At the r²SCAN level, Al2Zn2YCa (space group No. 164) shows a plasma frequency of 4.11 eV, a rms Fermi velocity of 5.90 ×10⁵ m/s, a resistivity times mean free path of 17.9 ×10⁻¹⁶ Ω m², a lowest plasma frequency of 4.10 eV, a highest plasma frequency of 4.13 eV and a resistivity times mean free path along best axis of 17.0 ×10⁻¹⁶ Ω m².
At the r²SCAN level, CuPt4Pd (space group No. 123) shows a plasma frequency of 6.46 eV, a rms Fermi velocity of 4.02 ×10⁵ m/s, a resistivity times mean free path of 6.01 ×10⁻¹⁶ Ω m², a lowest plasma frequency of 5.64 eV, a highest plasma frequency of 6.84 eV and a resistivity times mean free path along best axis of 5.33 ×10⁻¹⁶ Ω m².
According to r²SCAN, RhNi2Mn (space group No. 119) has a plasma frequency of 3.50 eV, a rms Fermi velocity of 2.36 ×10⁵ m/s, a resistivity times mean free path of 10.6 ×10⁻¹⁶ Ω m², a lowest plasma frequency of 3.26 eV, a highest plasma frequency of 3.61 eV and a resistivity times mean free path along best axis of 10.2 ×10⁻¹⁶ Ω m².
At the r²SCAN level, CuNiNb (space group No. 187) shows a plasma frequency of 5.85 eV, a rms Fermi velocity of 4.75 ×10⁵ m/s, a resistivity times mean free path of 7.37 ×10⁻¹⁶ Ω m², a lowest plasma frequency of 5.44 eV, a highest plasma frequency of 6.58 eV and a resistivity times mean free path along best axis of 6.44 ×10⁻¹⁶ Ω m².
According to r²SCAN, CoZrScGe2 (space group No. 12) has a plasma frequency of 2.15 eV, a rms Fermi velocity of 2.76 ×10⁵ m/s, a resistivity times mean free path of 31.5 ×10⁻¹⁶ Ω m², a lowest plasma frequency of 1.69 eV, a highest plasma frequency of 2.71 eV and a resistivity times mean free path along best axis of 21.6 ×10⁻¹⁶ Ω m².
According to r²SCAN, Hf6ZnGa2 (space group P-62m) has a plasma frequency of 4.13 eV, a rms Fermi velocity of 4.07 ×10⁵ m/s, a resistivity times mean free path of 12.6 ×10⁻¹⁶ Ω m², a lowest plasma frequency of 1.71 eV, a highest plasma frequency of 6.73 eV and a resistivity times mean free path along best axis of 4.93 ×10⁻¹⁶ Ω m².
At the r2SCAN+rVV10 level, Ti4SnTe8 (space group R-3m) shows a plasma frequency of 1.47 eV, a rms Fermi velocity of 2.09 ×10⁵ m/s, a resistivity times mean free path of 57.1 ×10⁻¹⁶ Ω m², a lowest plasma frequency of 0.65 eV, a highest plasma frequency of 1.74 eV and a resistivity times mean free path along best axis of 41.7 ×10⁻¹⁶ Ω m².
According to r²SCAN, Cu3BaS3 (space group No. 148) has a plasma frequency of 2.13 eV, a rms Fermi velocity of 2.42 ×10⁵ m/s, a resistivity times mean free path of 28.3 ×10⁻¹⁶ Ω m², a lowest plasma frequency of 1.06 eV, a highest plasma frequency of 2.50 eV and a resistivity times mean free path along best axis of 20.8 ×10⁻¹⁶ Ω m².